{"formula": "wurtzite GaN", "case": "Sr dopant on a Ga site, charge 0, spin 1/2, about Cs symmetry, nucleus: Sr with 5 N at 2.31 to 3.05 Å, part of the defect, 2.32 Å from the atom with the most spin", "xc": "HSE06", "⁸⁷Sr quadrupole coupling e²Qq/h [MHz]": 54.9, "EFG asymmetry (V_xx − V_yy)/V_zz": 0.13, "net spin within the atom's Voronoi cell [electrons]": 0.047, "PAW-sphere s spin population of the atom [electrons]": 0.001, "PAW-sphere p spin population of the atom [electrons]": 0.024, "N_d↑ − N_d↓ in the atom's PAW sphere [electrons]": 0.041}
{"formula": "single rhodium adatom at an A-type step, with its square microfacet, on Hf(0001)", "xc": "r²SCAN+rVV10", "remark": "this method missed its lab check on barriers; the slab's magnetism may be an artefact", "terrace hopping barrier, upper terrace [eV]": 0.361, "migration barrier along the step bottom, by hopping [eV]": 0.812, "activation energy for hopping down over the step edge, starting at the upper edge [eV]": 0.900, "saddle-point energy for hopping down the step relative to the terrace-diffusion saddle point [eV]": 0.371, "E_ex for descent of the step (from the upper edge) [eV]": 0.823, "Ehrlich–Schwoebel barrier for exchange (step-descent saddle energy minus terrace saddle energy) [eV]": 0.294}
{"formula": "clean m-HfO2(001)", "case": "surface Hf atom (bonded to 5 O, and to F of the adsorbate; 1.4 Å below the adsorbate-free surface's top heavy atom) beside intact adsorbed CHF3, coverage 0.95 per nm²", "xc": "PBEsol ΔSCF on r²SCAN+rVV10 geometries", "remark": "its lab check passed, but had no case like this; the surface is metastable, as it has a lower form; a bond of the surface opens; less sure for a transition metal in a compound", "Hf 4f7/2 chemical shift referenced to the substrate's own Hf 4f7/2 line [eV]": 0.29}
{"formula": "thermal ALD of Ni on Ni(111) from Ni(EtCp)2, then NH3", "case": "doses: 10 Pa for 2 s then 100 Pa for 10 s, with 5 s purges", "xc": "a mean-field microkinetic model on r²SCAN+rVV10//rev-vdW-DF2 (worse than guessing on published processes)", "remark": "this model missed its lab check; the model has no sink for the precursor's carbon, so any that stays limits growth; saturation is unsure, as dense layers rebuild the surface; self-limited growth, with solid C favoured", "net Ni atom uptake per ALD cycle at 400 °C [atoms/nm²]": 1.7}
{"formula": "ZrSiO4", "sg": "I41/amd", "case": "Li on Zr's site", "xc": "r2SCAN", "number of unpaired spins in charge state 0": 1, "number of unpaired spins in charge state -1": 0.0, "number of unpaired spins in charge state -2": 1, "number of unpaired spins in charge state -3": 0.0, "Li local moment for q = 0 (PAW sphere) [μB]": 0.00}
{"formula": "amorphous Ga2O3", "case": "Ga atom (bonded to 4 O; to 5 O without the defect; 2.05 Å from the defect) at an O vacancy (charge +2; the missing O was bonded to 3 Ga; nearest metals Ga at 1.6 Å, Ga at 2.1 Å, Ga at 2.2 Å, Ga at 3.1 Å and Ga at 3.3 Å)", "xc": "r2SCAN", "remark": "such values missed their lab check; a learned potential made the glass; includes a lasting rearrangement of the glass", "⁷¹Ga QCC (C_Q) [MHz]": 32.7, "electric-field-gradient (EFG) asymmetry η": 0.30}
{"formula": "Q³ α-cristobalite SiO2(101) surface (4.9 SiOH nm⁻²)", "case": "band of the O-H stretch of OH bonded to Si (one mode per cell) at the reacting site after the step O-HfI3* + H2S → O-HfI2(SH)* + HI (earlier: HfI4 binds at O-H and loses I as HI), 1.6 nm² cell", "xc": "rev-vdW-DF2", "remark": "such values missed their lab check in r2SCAN+rVV10; the product may have lower forms", "harmonic wavenumber [cm⁻¹]": 3663}
{"formula": "(100)-oriented freestanding β-Ga2O3 (C2/m) film 6 cation layers thick", "case": "indexed on a 12.2 × 3.0 × 5.8 Å cell, 2×1 cell, bare, doped with 2 Mg for Ga and 1 O vacancy per 35 Å² cell, dopants in the middle layers", "xc": "r²SCAN+rVV10", "remark": "not checked against measurements", "solution energy (taking up rock-salt MgO and giving off β-Ga2O3) [eV per Mg]": 1.072, "size of the change in the vacuum-level discontinuity caused by doping [eV]": 0.15}
{"formula": "RhSi", "sg": "P213", "case": "cleavage along the (100) plane, B20 structure, cut between atomic planes 1.43 Å apart, with Rh and Si outermost on both sides", "xc": "RPBE on rescaled r²SCAN geometries", "remark": "not checked against measurements", "Griffith work of fracture after relaxation in a 1×1 in-plane cell (both fracture surfaces together) [J m⁻²]": 2.43, "rigid decohesion energy (sum over both surfaces, no relaxation) [J m⁻²]": 2.71, "peak cohesive stress in unrelaxed cleavage, approximated by the stress at r2SCAN's peak-stress opening [GPa]": 22.1}
{"formula": "amorphous In-Ga-Zn-O (In:Ga:Zn = 1:4:1)", "case": "O atom (neighbours Ga at 1.87 Å (which has 5 O), Ga at 1.90 Å (4 O), Ga at 1.90 Å (3 O); 2.95 Å from the defect) at an O vacancy with one H 2.3 Å away (charge 0; as H on metal; the missing O was bonded to 1 In and 2 Ga; the metals nearest to the vacant site are Ga at 1.7 Å, Ga at 2.0 Å, In at 2.2 Å, Zn at 3.1 Å and Ga at 3.2 Å)", "xc": "r2SCAN", "remark": "not checked against measurements; a learned potential made the glass; this form is never the stable one in HSE06", "A_iso(¹⁷O) [MHz]": -68.0, "principal value of A(¹⁷O) with the smallest magnitude [MHz]": -59.1, "intermediate-magnitude principal value of the ¹⁷O hyperfine tensor [MHz]": -59.5, "principal ¹⁷O hyperfine coupling constant of largest magnitude [MHz]": -85.5}
{"formula": "β-Si3N4(0001) with 6.0 NH2/nm² and 6.0 NH/nm²", "case": "band of the wag of NH2 bonded to N (one mode per cell) at the reacting site after the step N-MoF5* + N2H4 → N-MoF4(NHNH2)* + HF (earlier: MoF6 binds at N-H and loses F as HF; one surface proton had also moved), 1.5 nm² cell", "xc": "r²SCAN+rVV10", "remark": "such values missed their lab check in r2SCAN+rVV10; the product may have lower forms", "harmonic wavenumber [cm⁻¹]": 874, "harmonic wavenumber with deuterium substituted for hydrogen [cm⁻¹]": 701}
{"formula": "second transition state in the aqueous cleavage of the Si-O bond of Si(OH)3-OGe(OH)3 (a cluster model of SiGe's oxide) by two HF", "case": "3 further explicit waters, etchant at 1 mol/L, its parts already together, associative path; at this point: Si-O breaks and H transfer", "xc": "B3LYP-D4/C-PCM", "Si–O distance to the leaving group [angstrom]": 2.308, "magnitude of the imaginary vibrational frequency [cm⁻¹]": 124}
{"formula": "bare hexagonal La2O3(0001)", "case": "ordered monolayer of the sulfonic acid C8H18O3S (R-SO3H → RSO3* + H*, R = octyl, H* on a surface anion), 3.74 molecules per nm², 2 per cell", "xc": "BEEF-vdW on rev-vdW-DF2 geometries", "remark": "this kind of calculation missed its lab check; such changes were mostly too negative; includes a rearrangement of the surface", "work function shift relative to the uncoated surface, from the vacuum potential step in the absence of band bending [eV]": -0.20}
{"formula": "the reaction BH3* → BH2* + H* on Ir(111) precovered with 7.8 Cl per nm²", "case": "1.03 nm² cell", "xc": "RPBE//rev-vdW-DF2", "remark": "not checked against measurements; the layer rearranges into a higher form than its reference, and a lower one may exist; an adsorbed state may be short-lived; the search may have missed a lower arrangement of the layer", "surface reaction energy ΔE, each adsorbate in its own cell [eV]": 0.19}
{"formula": "reaction Ti(CH3)2Cp2(g) + 2 SiH3N(CH3)2(g) → TiSi2(s) + 2 CpH(g) + 2 CH3NCH2(g) + 1/2 C2H4(g) + 3 H2(g) + CH4(g)", "xc": "optB88-vdW//rev-vdW-DF2", "remark": "this method missed its lab check, putting depositions too far uphill", "reaction energy (electronic) [eV]": 3.08, "Gibbs free energy change at 200 °C for gaseous reactants and products each at 1 bar [eV]": -0.80, "Gibbs free energy change at 300 °C for gaseous reactants and products each at 1 bar [eV]": -1.52, "Gibbs free energy change at 400 °C for gaseous reactants and products each at 1 bar [eV]": -2.23}
{"formula": "IrAl", "sg": "Pm-3m", "case": "Zn diffusion by exchange with a vacancy, on Ir's site, paired with a vacancy of Ir", "xc": "RPBE on r²SCAN geometries", "remark": "the same calculation in r2SCAN missed its lab check; an upper bound", "activation energy for diffusion with a frozen-in vacancy concentration [eV]": 4.28}
{"formula": "reaction Co(iPr-amd)2* → Co(CH3CH(CH3)NC(CH3)NC(CH3)CH3)(iPr-amd)* + H* on Co/Si-terminated CoSi(100) precovered with 14.1 Si per nm²", "case": "1.56 nm² cell, iPr-amd: N,N'-diisopropylacetamidinate", "xc": "RPBE//rev-vdW-DF2", "remark": "the surface itself rearranges; DFT didn't follow the whole path; may be bound too weakly, as this method favours another spin; the reactant is unbound in this method, so this means little", "reaction barrier measured from the adsorbed reactant [eV]": 2.04}
{"formula": "clean α-Al2O3(0001) slab", "case": "C atom (in C4H12NSi; bonded to 3 H and N; one of 2 alike) of reacted SiMe2(NMe2)2 (split into C4H12NSi (on Al and O) and C2H6N (on Al)), coverage 0.73 per nm²", "xc": "r²SCAN ΔSCF on r²SCAN+rVV10 geometries", "remark": "not checked against measurements; other products may be lower", "C 1s binding energy shift relative to C bonded to 3 H and one N in gas-phase SiMe2(NMe2)2 [eV]": -0.13}
{"formula": "aqueous oxidation of the Ge-Ge bond of Ge(OGeH3)3-GeH3 (a cluster model of germanium under its native oxide) by HO2⁻", "case": "3 further explicit waters, etchant at 1 mol/L, multistep oxidation", "xc": "ωB97M-V/SMD//B3LYP-D4", "remark": "this method missed its lab check; probably too high, as this functional overestimates saddles with a long O-O bond", "free energy of the second transition state (formation of the Ge-O bond with cleavage of the Ge-Ge and O-O bonds) with respect to the isolated reactants at 25 °C [kJ mol⁻¹]": 76.4}
{"formula": "TS3 (aqueous Si–Ge cleavage by OH⁻, Si(SiH3)2(OH)-GeH3 cluster model of SiGe)", "case": "3 further explicit waters, etchant at 1 mol/L, associative path; at this point: H transfer", "xc": "B3LYP-D4/C-PCM", "Si–Ge distance to the leaving group [angstrom]": 4.101, "magnitude of the imaginary vibrational frequency [cm⁻¹]": 1403}
{"formula": "Os/Rh(110) (single adatom)", "xc": "transition-state theory on r²SCAN+rVV10 with PBEsol's prefactor", "remark": "this method missed its lab check on barriers; functionals disagree on its spin; the slab's magnetism may be an artefact", "k_hop per path along the easiest direction (T = 25 °C) [s⁻¹]": 200, "k_hop per path along the easiest direction (T = 100 °C) [s⁻¹]": 19000, "k_hop per path along the easiest direction (T = 250 °C) [s⁻¹]": 3.5e+06, "k_hop per path along the easiest direction (T = 400 °C) [s⁻¹]": 6.3e+07}
{"formula": "V_O close to the interface in SiO2/Si(001) model 3", "case": "5.6 Å into the amorphous SiO2 from interface 1, at a site bonded to 2 Si, Fermi level at the VBM of Si, against O2 molecules", "xc": "HISS", "remark": "one site in one model; includes a wider rearrangement of the stack; not converged with the cell's size; not checked against measurements", "defect formation energy in charge state +2 [eV]": 6.38}
{"formula": "ordered Mg0.5Zn0.5Se", "sg": "P-4m2", "case": "I dopant on a Se site, an ordered alloy, with the pure elements as reservoirs", "xc": "rev-vdW-DF2 with HSE06 band edges", "remark": "not converged with the cell's size; not checked against measurements", "midgap formation energy [eV]": 0.70, "stable charge state q at midgap E_F [e]": 1}
{"formula": "In-Ga-O in the amorphous phase (In:Ga at. ratio 2:1)", "case": "Ga atom (bonded to 5 O at 1.86 to 2.05 Å), defect-free, quenched sample 8", "xc": "LAK on r²SCAN geometries", "remark": "such values missed their lab check; a learned potential made the glass", "⁷¹Ga QCC (C_Q) [MHz]": -9.0}